Cs2HgSnTe4 (space group I-42m) was studied in a fit to the RPA's screening (on r²SCAN's bands), where its screening parameter equals 1.13 Å⁻¹.
Within a fit to the RPA's screening (on r²SCAN's bands), KLiTe (space group P63/mmc) is found to have a screening parameter of 1.09 Å⁻¹.